Computed values

triclinic Li2 Ni3 O6 (No. 2)
functional: r2SCAN+U
main component Vzz of the EFG tensor at Li: -0.106 ×10²¹ V/m²
quadrupole asymmetry parameter for lithium: 0.58
magnitude of the Li quadrupole coupling constant: 0.103 MHz
highest ν_NQR(Li): 0.054 MHz

trigonal Ga1 Ni3 Zn2 (No. 164)
functional: r²SCAN
main component Vzz of the EFG tensor at Zn: -0.17 ×10²¹ V/m²
quadrupole asymmetry parameter for zinc: 0.00
magnitude of the Zn quadrupole coupling constant: 0.516 MHz
highest ν_NQR(Zn): 0.155 MHz
main component Vzz of the EFG tensor at Ga: 0.75 ×10²¹ V/m²
quadrupole asymmetry parameter for gallium: 0.00

CuPt-ordered Ga2AsP (No. 160)
functional: r²SCAN
main component Vzz of the EFG tensor at As: 1.59 ×10²¹ V/m²
quadrupole asymmetry parameter for arsenic: 0.00
magnitude of the As quadrupole coupling constant: 11.9 MHz
highest ν_NQR(As): 5.97 MHz
main component Vzz of the EFG tensor at P: -0.65 ×10²¹ V/m²
quadrupole asymmetry parameter for phosphorus: 0.00

monoclinic Ga2 S1 Te2 (No. 9)
functional: r2SCAN+rVV10
main component Vzz of the EFG tensor at S: -11.5 ×10²¹ V/m²
quadrupole asymmetry parameter for sulfur: 0.14
magnitude of the S quadrupole coupling constant: 19.3 MHz
highest ν_NQR(S): 9.70 MHz

hexagonal Mg3 Ru2 Sn3 Zn1 (No. 189)
functional: r²SCAN
main component Vzz of the EFG tensor at Sn: -8.36 ×10²¹ V/m²
quadrupole asymmetry parameter for tin: 0.32

monoclinic Al1 Si1 Zr2 (No. 11)
functional: r²SCAN
main component Vzz of the EFG tensor at Al: 1.26 ×10²¹ V/m²
quadrupole asymmetry parameter for aluminum: 0.62
magnitude of the Al quadrupole coupling constant: 4.45 MHz
highest ν_NQR(Al): 1.25 MHz
main component Vzz of the EFG tensor at Si: 0.58 ×10²¹ V/m²
quadrupole asymmetry parameter for silicon: 0.46

rhombohedral Ca2 Cu2 Ge2 Sr1 (No. 166)
functional: r²SCAN
main component Vzz of the EFG tensor at Sr: -2.35 ×10²¹ V/m²
quadrupole asymmetry parameter for strontium: 0.00
magnitude of the Sr quadrupole coupling constant: 17.3 MHz
highest ν_NQR(Sr): 2.88 MHz
main component Vzz of the EFG tensor at Ca: 2.50 ×10²¹ V/m²
quadrupole asymmetry parameter for calcium: 0.00

Mg2FeRuAs2 (C2/m)
functional: r²SCAN
main component Vzz of the EFG tensor at Fe: -1.92 ×10²¹ V/m²
quadrupole asymmetry parameter for iron: 0.43
main component Vzz of the EFG tensor at Ru: -3.37 ×10²¹ V/m²
quadrupole asymmetry parameter for ruthenium: 0.69
magnitude of the Ru quadrupole coupling constant: 37.4 MHz
highest ν_NQR(Ru): 10.4 MHz

orthorhombic Cu1 S2 Y3 (No. 71)
functional: r²SCAN
main component Vzz of the EFG tensor at Cu: 2.84 ×10²¹ V/m²
quadrupole asymmetry parameter for copper: 0.23
magnitude of the Cu quadrupole coupling constant: 15.1 MHz
highest ν_NQR(Cu): 7.63 MHz
main component Vzz of the EFG tensor at S: -0.16 ×10²¹ V/m²
quadrupole asymmetry parameter for sulfur: 0.27

triclinic Li5 Ni3 O10 Sn2 (No. 2)
functional: r2SCAN+U
main component Vzz of the EFG tensor at Sn: -5.34 ×10²¹ V/m²
quadrupole asymmetry parameter for tin: 0.95

thiospinel NiRh2S4
functional: r²SCAN
main component Vzz of the EFG tensor at S: 0.21 ×10²¹ V/m²
quadrupole asymmetry parameter for sulfur: 0.52
magnitude of the S quadrupole coupling constant: 0.357 MHz
highest ν_NQR(S): 0.186 MHz

monoclinic C8H12N2O6 (No. 14)
functional: r2SCAN+rVV10
main component Vzz of the EFG tensor at N: -6.98 ×10²¹ V/m²
quadrupole asymmetry parameter for nitrogen: 0.50
magnitude of the N quadrupole coupling constant: 3.45 MHz
highest ν_NQR(N): 3.02 MHz

tetragonal Hf2 Sc1 Sn2 (No. 127)
functional: r²SCAN
main component Vzz of the EFG tensor at Sc: 0.17 ×10²¹ V/m²
quadrupole asymmetry parameter for scandium: 0.00
magnitude of the Sc quadrupole coupling constant: 0.923 MHz
highest ν_NQR(Sc): 0.198 MHz
main component Vzz of the EFG tensor at Hf: 6.78 ×10²¹ V/m²
quadrupole asymmetry parameter for hafnium: 0.06

hexagonal Ca1 In1 Mg1 (No. 189)
functional: r²SCAN
main component Vzz of the EFG tensor at Ca: 0.81 ×10²¹ V/m²
quadrupole asymmetry parameter for calcium: 0.71
magnitude of the Ca quadrupole coupling constant: 0.800 MHz
highest ν_NQR(Ca): 0.162 MHz
main component Vzz of the EFG tensor at Mg: 0.79 ×10²¹ V/m²
quadrupole asymmetry parameter for magnesium: 0.26

orthorhombic Al4 Au1 Ni1 Y2 (No. 38)
functional: r²SCAN
main component Vzz of the EFG tensor at Ni: 3.37 ×10²¹ V/m²
quadrupole asymmetry parameter for nickel: 0.24
magnitude of the Ni quadrupole coupling constant: 13.2 MHz
highest ν_NQR(Ni): 6.66 MHz

trigonal Bi1 F6 K1 Li1 (No. 163)
functional: r²SCAN
main component Vzz of the EFG tensor at F: 10.9 ×10²¹ V/m²
quadrupole asymmetry parameter for fluorine: 0.14